DFT results

Bi$_2$Sb$_2$Se$_3$Te$_3$ (space group R$\bar{3}$m, no. 166), R$\bar{3}$m ordered phase, 20% dissimilar pairs; r2SCAN+D3(BJ); energy per atom referenced to the R$\bar{3}$m-ordered phase with 0% unlike pairs 6.595 meV per atom